DFT results

HSE run on NiCrVO5 [C2/c] finished: calculated electronic band gap = 2.8 eV
HSE06+TS (on r²SCAN+rVV10's structures) run on monoclinic ScPS₄ [P2₁/c], scheme: MBD-FI, parts: chains finished: interchain binding energy (HSE06+TS) = 186 meV/Å
r²SCAN run on tetragonal Cu₂MgSiTe₄ [I4̄2m], (101) surface finished: surface energy per unit area = 0.4 J m-2
r²SCAN+DMFT at 600 K with a fixed double counting run on tetragonal NbMoMn₄InSn [P4/mmm], double counting: fixed, bands: r2scan, kelvin: 600 finished: magnetic-ion PDOS normalized to the total DOS at the poorer DMFT gap edge (0 when the gap is absent or determined by a wide band) = 0.00 %
r²SCAN run on orthorhombic Ba₂Fe₂O₅ [Ama2], (011) surface finished: surface energy per unit area = 0.7 J m-2
r²SCAN+rVV10 run on orthorhombic Nd₂Pd₃Sb₄ [Cmce] finished: formation energy from the elements = -0.9 eV atom⁻¹
HSE run on K2TlBi2F10 [P4/m] finished: calculated electronic band gap = 3.2 eV
r²SCAN+U run on orthorhombic AuHfTiO₅ [Cmmm] finished: ρ = 8.13 g/cm3
r²SCAN run on hexagonal Pb₂PoS [P6₃/mmc] finished: magnetic moment per atom = 0.0 μB per atom
r²SCAN+rVV10 run on cubic LiH [F4̄3m] finished: E(NaCl-type) − E(this structure) = -55 meV atom⁻¹
r²SCAN+rVV10 run on rhombohedral NiIn₂Te₄ [R3̄m] finished: max. atomic moment = 1.17 Bohr magnetons, volume magnetization μ_0M = 0.00 T, energy of the lowest non-ferromagnetic order relative to the ferromagnetic state = -99 meV per magnetic atom
r²SCAN+U run on rhombohedral MgMnScO₄ [R3̄m] finished: formation energy from the elements = -3.0 eV atom⁻¹